According to DFT (PBEsol), MgZn$_{3}$S$_{2}$Te$_{2}$ in Pmm2 has a computed bandgap energy of 1.14 eV. According to optB88-vdW, a neutral Bi interstitial in Ca2BiSb in R3m (32-atom cell) has a N(E) within ~0.4 eV of E$_{F}$ of 0.292 states/eV per atom.